Computed values

Compound	Space group	System	Method	Remark	Result
Ti8C2N5	P41212	(001) surface	r²SCAN	-	E_vac − E_F 3.12 eV
GaZn2W	P4/mmm	-	r²SCAN	the magnetic order is undecided	total magnetic moment per atom 0.00 Bohr magnetons per atom
Mg5Zn2O7	C2/m	-	HSE	-	computed E_gap 4.64 eV
K2H(CN)	R3m	-	HSE	-	computed minimum direct band gap 4.77 eV
MoCu2Te4	I-43m	neutral vacancy on the copper sublattice	r²SCAN	-	M_tot(with vacancy) − M_tot(pristine) 0.00 Bohr magnetons
Zn5Rh4Nb(100) surface	Cmmm	-	learned potential, on a structure that it relaxed and DFT didn't	-	CO adsorption energy E_ads by machine-learned force field (MLFF-optimised geometry, not re-optimised with DFT) -1.65 eV
Ta4ThBaSi4C2(001) surface	P4/mmm	-	r²SCAN	-	E_vac − E_F 1.49 eV
skutterudite Co2Ge3S3	R-3	-	r²SCAN	-	total magnetic moment per atom 0.00 Bohr magnetons per atom
V7NbF16	Immm	-	r2SCAN+U	-	B_0 104 GPa
MgNaB13C	Ima2	-	r2SCAN+rVV10	-	modulus of elasticity in shear 203 GPa; tensile modulus 447 GPa
ThP2O7	P2_12_12_1	-	HSE	-	computed minimum direct band gap 7.25 eV; computed E_g^SOC 7.23 eV
ordered Sn0.5Ge0.5O2	Cmmm	-	r²SCAN	-	mean atomic volume 10.7 Å³/atom
AlGaSe3	I4_1/amd	-	r2SCAN+rVV10	-	ΔE_f -0.82 eV/atom
ZnCuLaBaSi2	P3m1	-	r²SCAN	-	ΔE_f -0.56 eV/atom
Al2GaV	I4/mmm	-	r2SCAN+rVV10	-	mean atomic volume 14.4 Å³/atom
Ti7Mg3NaSiO16	P1	-	r2SCAN+U	-	ΔE_f -3.05 eV/atom